Crystal	Case	Method	Remark	Result
polar orthorhombic (Pca21) HfO2 with S on 6.25% of the anion sites	stress-free, Hf32O60S4 cell, uniform polarization reversal through the tetragonal structure	r2SCAN+rVV10	not checked against measurements; the tetragonal structure is distorted	switching barrier 121.8 meV per formula unit; energy of the reversed state relative to the start, with the dopants left in place 0.0 meV per formula unit; spontaneous polarization (half the charge switched along c) 64.0 μC/cm²
polar orthorhombic (Pca21) ZrO2 with S on 6.25% of the anion sites	tetragonal-phase-mediated homogeneous ferroelectric switching, Zr32O60S4 supercell, zero external stress	DFT (LDA)	not checked against measurements; the tetragonal structure is distorted	switching barrier 114.6 meV per formula unit; energy of the reversed state relative to the start, with the dopants left in place 0.0 meV per formula unit; spontaneous polarization (half the charge switched along c) 67.5 μC/cm²
Be-substituted polar orthorhombic ZrO2 with Be on 3.12% of cation sites and 1.56% of the O sites vacant to compensate it	(111) film, -2% biaxial strain, one Zr31BeO63 SQS, lowest-barrier unconstrained switching path found, 32 f.u.	DFT-PBEsol	not checked against measurements; the path passes a structure below both polar states	switching barrier 16.8 meV per formula unit
polar orthorhombic (Pca21) ZrO2 with Ba on 3.12% of the cation sites and Nb on 6.25% of the cation sites	stress-free, one quasi-random Zr29Nb2BaO64 cell, uniform polarization reversal with oxygen crossing the cation planes, through Pbcm	DFT-r2SCAN	not checked against measurements	switching barrier 123.8 meV per formula unit; energy of the reversed state relative to the start, with the dopants left in place -1.4 meV per formula unit; spontaneous polarization (half the charge switched along c) 67.9 μC/cm²
Mg-substituted polar orthorhombic Hf0.25Zr0.75O2 with Mg on 6.25% of cation sites and 3.12% of the O sites vacant to compensate it	σ = 0, Zr23Hf7Mg2O62 SQS (one configuration), homogeneous P reversal through Pbcm, O anions traversing the metal planes	r2SCAN+rVV10	not checked against measurements	switching barrier 147.7 meV per formula unit; energy of the reversed state relative to the start, with the dopants left in place 16.0 meV per formula unit; spontaneous polarization (half the charge switched along c) 69.3 μC/cm²
polar orthorhombic (Pca21) HfO2 with Sr on 6.25% of the cation sites and compensating vacancies on 3.12% of the O sites	(111) film at -2% biaxial strain, one quasi-random Hf30Sr2O62 cell, lowest unconstrained path found for polarization reversal in 32 formula units	DFT-r2SCAN	not checked against measurements; the path passes a structure below both polar states	switching barrier 23.2 meV per formula unit
Nd-substituted polar orthorhombic ZrO2 with Nd on 6.25% of cation sites and 1.56% of the O sites vacant to compensate it	uniform switching through the tetragonal structure, (111) film, ε_biax = +2%, one quasirandom Zr30Nd2O63 cell	DFT (LDA)	not checked against measurements; probably an upper bound; the tetragonal structure is distorted	switching barrier 24.9 meV per formula unit
AlN (wurtzite), Ca content 8.33% and Ti content 8.33% of cation sites	(0001) film, 0% biaxial strain, one Al40Ca4Ti4N48 SQS, lowest-barrier unconstrained switching path found, 48 f.u.	DFT-PBEsol	not checked against measurements	switching barrier 78.5 meV per formula unit
Gd-substituted polar orthorhombic Hf0.5Zr0.5O2 with Gd on 6.25% of cation sites and 1.56% of the O sites vacant to compensate it	uniform switching through the tetragonal structure, (001) film, ε_biax = +2%, one quasirandom Hf15Zr15Gd2O63 cell	DFT-r2SCAN	not checked against measurements; the tetragonal structure is no minimum here, so the path may pass by others	switching barrier 37.8 meV per formula unit; energy of the reversed state relative to the start, with the dopants left in place 18.7 meV per formula unit; spontaneous polarization (half the charge switched along c) 38.6 μC/cm²
wurtzite AlN with Zn on 16.7% of the cation sites and Ti on 16.7% of the cation sites	(0001) film at -3% biaxial strain, one quasi-random Al32Zn8Ti8N48 cell, uniform polarization reversal through the layered hexagonal structure	DFT-PBEsol	not checked against measurements	switching barrier 527.4 meV per formula unit; energy of the reversed state relative to the start, with the dopants left in place -1.9 meV per formula unit; spontaneous polarization (half the charge switched along c) 143.5 μC/cm²
Ga-substituted polar orthorhombic Hf0.5Zr0.5O2 with Ga on 12.5% of cation sites and 3.12% of the O sites vacant to compensate it	(001)-oriented film at -2% epitaxial strain, biaxial, one Hf14Zr14Ga4O62 special quasirandom structure, uniform switching through the Pbcm phase, oxygen ions passing through the cation planes	HSE06 on r2SCAN+rVV10 geometries	not checked against measurements; includes an atom's hop to another site	switching barrier 135.8 meV per formula unit
w-AlN:Fe with Fe at 16.7% of cation sites	stress-free, single Al40Fe8N48 special quasirandom structure, collective polarization reversal through the hexagonal-BN-like intermediate	r2SCAN+rVV10	not checked against measurements; an electronic state is unsure	switching barrier 199.6 meV per formula unit; energy of the reversed state relative to the start, with the dopants left in place -0.1 meV per formula unit; spontaneous polarization (half the charge switched along c) 125.4 μC/cm²
w-Al0.67Sc0.33N:Y with Y at 16.7% of cation sites	(0001) film, -3% biaxial strain, one Al24Sc16Y8N48 SQS, lowest-barrier unconstrained switching path found, 48 f.u.	DFT (LDA)	not checked against measurements	switching barrier 56.7 meV per formula unit
GaN (wurtzite), Ca content 12.5% and Sn content 12.5% of cation sites	stress-free, single Ga36Ca6Sn6N48 special quasirandom structure, collective polarization reversal through the hexagonal-BN-like intermediate	r2SCAN+rVV10	not checked against measurements	switching barrier 345.4 meV per formula unit; energy of the reversed state relative to the start, with the dopants left in place -3.1 meV per formula unit; spontaneous polarization (half the charge switched along c) 122.4 μC/cm²
wurtzite ZnS with Mg on 33.3% of the cation sites	stress-free, one quasi-random Zn32Mg16S48 cell, lowest unconstrained path found for polarization reversal in 48 formula units	DFT-PBEsol	not checked against measurements	switching barrier 67.5 meV per formula unit
Ca-substituted polar orthorhombic Hf0.5Zr0.5O2 with Ca on 6.25% of cation sites and 3.12% of the O sites vacant to compensate it	(001) film, +2% biaxial strain, Hf15Zr15Ca2O62 SQS cell, homogeneous polarization switching with polar and spacer layers interchanged	DFT-r2SCAN	not checked against measurements	switching barrier 27.1 meV per formula unit; energy of the reversed state relative to the start, with the dopants left in place 26.7 meV per formula unit; spontaneous polarization (half the charge switched along c) 35.5 μC/cm²
polar orthorhombic (Pca21) Hf0.5Zr0.5O2 with Be on 3.12% of the cation sites and compensating vacancies on 1.56% of the O sites	(001) film at +2% biaxial strain, one quasi-random Zr16Hf15BeO63 cell, uniform polarization reversal with oxygen crossing the cation planes, through Pbcm	DFT-r2SCAN	not checked against measurements	switching barrier 165.3 meV per formula unit; energy of the reversed state relative to the start, with the dopants left in place 0.5 meV per formula unit; spontaneous polarization (half the charge switched along c) 75.5 μC/cm²
polar orthorhombic (Pca21) Hf0.5Zr0.5O2	(011) film at 0% biaxial strain, one quasi-random Hf16Zr16O64 cell, uniform polarization reversal with oxygen crossing the cation planes, through Pbcm	HSE06 on r2SCAN+rVV10 geometries	not checked against measurements	switching barrier 183.1 meV per formula unit
w-GaN:In with In at 16.7% of cation sites	(0001) film, -2% biaxial strain, one Ga40In8N48 SQS, lowest-barrier unconstrained switching path found, 48 f.u.	DFT (LDA)	not checked against measurements	switching barrier 129.1 meV per formula unit
polar orthorhombic HfO2 (space group 29) with a cation-site Ti fraction of 12.5%	(111) film, +2% biaxial strain, one Hf28Ti4O64 SQS, lowest-barrier unconstrained switching path found, 32 f.u.	DFT-PBEsol	not checked against measurements; the saddle is unconfirmed	switching barrier 24.8 meV per formula unit
Lu-substituted polar orthorhombic Hf0.5Zr0.5O2 with Lu on 6.25% of cation sites and 1.56% of the O sites vacant to compensate it	(111) film, +2% biaxial strain, one Hf15Zr15Lu2O63 SQS, lowest-barrier unconstrained switching path found, 32 f.u.	HSE06 on r2SCAN+rVV10 geometries	not checked against measurements	switching barrier 22.5 meV per formula unit
Hf-substituted wurtzite AlN (cation-site fraction 6.25%) with compensating cation vacancies (cation-site fraction 2.08%)	(0001) film, +2% biaxial strain, one Al44Hf3N48 SQS, lowest-barrier unconstrained switching path found, 48 f.u.	HSE06 on r2SCAN+rVV10 geometries	not checked against measurements	switching barrier 67.6 meV per formula unit
Er-substituted polar orthorhombic HfO2 with Er on 6.25% of cation sites and 1.56% of the O sites vacant to compensate it	(111)-oriented film at 0% epitaxial strain, biaxial, one Hf30Er2O63 special quasirandom structure, uniform switching through the Pbcm phase, oxygen ions passing through the cation planes	r2SCAN+rVV10	not checked against measurements	switching barrier 165.8 meV per formula unit; energy of the reversed state relative to the start, with the dopants left in place 3.0 meV per formula unit; spontaneous polarization (half the charge switched along c) 67.3 μC/cm²; spontaneous polarization (normal to the film) 39.1 μC/cm²
wurtzite ZnO with Cd on 8.33% of the cation sites	(0001) film at -3% biaxial strain, one quasi-random Zn44Cd4O48 cell, lowest unconstrained path found for polarization reversal in 48 formula units	r2SCAN+rVV10	not checked against measurements	switching barrier 76.4 meV per formula unit
Pca2₁ Hf0.5Zr0.5O2 with Ba on 3.12% and W on 3.12% of the cation sites	σ = 0, Hf15Zr15BaWO64 SQS (one configuration), homogeneous P reversal through Pbcm, O anions traversing the metal planes	HSE06 on r2SCAN+rVV10 geometries	not checked against measurements	switching barrier 163.7 meV per formula unit
layer-doped Pca21 HfO2 (Y cation fraction 12.5%, adjacent cation planes parallel to the ab plane filled in succession, charge compensated by vacancies on 3.12% of the O sublattice)	no applied stress, Hf28Y4O62 supercell, polarity inversion in 32 f.u. via the lowest-energy unconstrained route found	DFT-PBEsol	not checked against measurements; a more distorted form of the stress-free polar phase is lower	switching barrier 18.6 meV per formula unit
GaN (wurtzite), Zn content 8.33% and Hf content 8.33% of cation sites	ε = +2% (biaxial), (0001) film, Ga40Zn4Hf4N48 SQS supercell, collective wurtzite-to-wurtzite inversion via the layered-hexagonal geometry	HSE06 on r2SCAN+rVV10 geometries	not checked against measurements	switching barrier 368.6 meV per formula unit
Pca2₁ HfO2 with Al on 6.25% and Nb on 6.25% of the cation sites	uniform switching through the tetragonal structure, (001) film, ε_biax = -2%, one quasirandom Hf28Al2Nb2O64 cell	DFT-r2SCAN	not checked against measurements; the tetragonal structure is distorted	switching barrier 73.0 meV per formula unit; energy of the reversed state relative to the start, with the dopants left in place 3.2 meV per formula unit; spontaneous polarization (half the charge switched along c) 55.2 μC/cm²
polar orthorhombic ZrO2 (space group 29) with a cation-site Sn fraction of 6.25%	(111) film, -2% biaxial strain, Zr30Sn2O64 SQS cell, homogeneous polarization switching with polar and spacer layers interchanged	DFT (LDA)	not checked against measurements	switching barrier 31.1 meV per formula unit; energy of the reversed state relative to the start, with the dopants left in place 0.0 meV per formula unit; spontaneous polarization (half the charge switched along c) 59.9 μC/cm²
Sr-substituted polar orthorhombic Hf0.5Zr0.5O2 with Sr on 3.12% of cation sites and 1.56% of the O sites vacant to compensate it	uniform switching through the tetragonal structure, (001) film, ε_biax = 0%, one quasirandom Zr16Hf15SrO63 cell	HSE06 on r2SCAN+rVV10 geometries	not checked against measurements	switching barrier 54.4 meV per formula unit
Nd-substituted polar orthorhombic HfO2 with Nd on 6.25% of cation sites and 1.56% of the O sites vacant to compensate it	(001) film, -2% biaxial strain, one Hf30Nd2O63 SQS, lowest-barrier unconstrained switching path found, 32 f.u.	DFT-PBEsol	not checked against measurements	switching barrier 27.7 meV per formula unit
Y-substituted wurtzite ZnO (cation-site fraction 8.33%) with compensating cation vacancies (cation-site fraction 4.17%)	σ = 0, Zn42Y4O48 SQS (one configuration), lowest path found for P reversal of 48 f.u., no constraint on the path	HSE06 on r2SCAN+rVV10 geometries	not checked against measurements	switching barrier 46.6 meV per formula unit